Computed values

compound & symmetry & case & theory & remark & E$_{form}$ [eV atom⁻¹] \\
\hline
titanium tin selenide TiSn$_2$Se$_6$ & R-3 & - & HSE06+D3(BJ) & doubtful: it includes the strain energy of another functional's geometry & -0.64 \\
strontium barium arsenide SrBaAs & I4/mmm & - & PET-OMat-S (machine-learned potential) & - & -0.80 \\
Pt$_4$Ni$_3$ intermetallic & R3 & moments aligned ferromagnetically & rVV10 & - & -0.04 \\
scandium nickel gallium oxide Sc$_2$NiGaO$_6$ & R3 & - & GGA-PBEsol & - & -2.42 \\